[r2SCAN+rVV10] monoclinic C21H15FO (C2, #5): E_above_hull = 203 meV atom⁻¹, crystal binding energy relative to isolated atoms = 5.36 eV atom⁻¹, ρ = 1.37 g/cc
[hybrid DFT (HSE06)] trigonal Mn3Se2S4 (P3m1, #156): calculated VBM–CBM gap = 0.00 eV
[r2SCAN shifted to the HSE06 gap] Li3Tl(NO3)4 (R32): RI (long-wavelength limit) = 1.76, electronic part of the relative permittivity (ε_el) = 3.10, refractive index at 589 nm = 1.80, long-wavelength Δn = 0.332, Δn(589 nm) = 0.368, constringence = 23
[hybrid DFT (HSE06)] monoclinic (C3H6O)(Br2) (C2/c, #15): calculated VBM–CBM gap = 3.63 eV
[DFT (r2SCAN)] tetragonal YZr2Co3 (P4/mmm, #123): ε″ (interband, 3 eV) = 17, ε″ (interband, 5 eV) = 12
[DFT (r2SCAN)] tetragonal CaZrFe4Si4 (P4/mmm, #123): bulk modulus = 125 GPa
[r2SCAN+rVV10 shifted to the HSE06 gap] orthorhombic BaCaMnTe3 (Cmcm, #63): n (E ∥ a, λ = 589 nm) = 2.82, index of refraction for b-polarized light (589 nm) = 2.76, real part of the refractive index for E ∥ c at 589 nm = 2.87
[r2SCAN+rVV10] Y4BiPTe2 (P2/m): C46 = 20.5 GPa
[GW (G₀W₀@r2SCAN)] In2TeS5 (P1): calculated VBM–CBM gap = 2.88 eV
[DFT (r2SCAN)] hexagonal Hf6FeGa2 (P-62m, #189): electronic DOS at the Fermi energy = 1.00 per eV per atom
[DFT (r2SCAN)] Ba2EuTaO6 (R-3): formation energy = -3.27 eV atom⁻¹
[r2SCAN+rVV10] orthorhombic Fr2B2S5 (Cmcm, #63): volume per atom = 30.9 Å^3/atom
[r2SCAN+rVV10 shifted to the HSE06 gap] triclinic C12H10BiBr3N2 (P-1, #2): RI (long-wavelength limit) = 2.03, electronic part of the relative permittivity (ε_el) = 4.10, refractive index at 589 nm = 2.15, long-wavelength Δn = 0.374, Δn(589 nm) = 0.517, constringence = 9.0
[DFT (r2SCAN)] rhombohedral HfTiN2 (R-3m, #166): Hf 5d PDOS at E_F (states/eV/Hf atom) = 0.31, Ti 3d PDOS at E_F (states/eV/Ti atom) = 1.00, N 2p PDOS at E_F (states/eV/N atom) = 0.10
[r2SCAN + spin-orbit coupling] Rb2PdSb2 (Cmcm): SOC-induced valence-band spin splitting = 0.00 meV, α (VB spin splitting) = 0.00 eV Å, spin-orbit-induced spin splitting in the conduction band = 0.00 meV, linear spin-splitting coefficient of the conduction band = 0.00 eV Å
[DFT (r2SCAN)] tetragonal NiRu4Ga5 (P4/mmm, #123) (remark: metallic, and in good metals electrons carry most of the heat): B/G ratio = 2.29, compressional wave velocity = 5.77 km/s, S-wave velocity V_S = 3.03 km/s, average acoustic velocity = 3.39 km/s, Θ_D = 427 K, minimum lattice thermal conductivity κ_min = 1.2 W/m-K
[r2SCAN+U] tetragonal NiPdTeO6 (P4_2nm, #102): mean Bader basin volume V_Bader of Ni = 8.2 Å3, mean Bader basin volume V_Bader of Pd = 10.9 Å3, mean Bader basin volume V_Bader of Te = 8.9 Å3, mean Bader basin volume V_Bader of O = 11.4 Å3
[r2SCAN+U] Na4Ni3Sb2O10 (C2/m): V_zz at the Sb nucleus = -10.4 ×10²¹ V/m², asymmetry parameter of the electric field gradient at Sb = 0.21, Sb quadrupolar coupling constant C_Q (absolute value) = 136 MHz, frequency of the uppermost Sb NQR line = 40.5 MHz
[r2SCAN+U] monoclinic CsMnPO3F3 (P2_1, #4): m*_DOS (electrons) = 15 m_0, CB effective density of states at 300 K = 1.5e+21 per cm³, energy offset of the next same-spin conduction band = 0.03 eV, hole mass = 10 m_0, m*_DOS,h = 8.6 m_0, valence band effective density of states N_v at 300 K = 6.3e+20 per cm³
[r2SCAN+rVV10] triclinic C10H20N2O3 (P1, #1): volume per atom = 8.2 Å^3/atom
[r2SCAN+U] rhombohedral MnAl2Sb2(PO4)6 (R-3, #148): bulk modulus = 90 GPa
[DFT (r2SCAN)] cubic K4BiTa3O12 (Im-3m, #229): energy offset between the first and second valence bands = 0.00 eV
[DFT (r2SCAN)] trigonal Ba3Zn2In2Sn4 (P-3m1, #164): electronic density of states N(E_F) with SO coupling = 0.09 per eV per atom
[hybrid DFT (HSE06)] Ca2AgZnF8 (P-1): largest absolute integrated magnetization in any Ag atomic sphere = 0.63 Bohr magnetons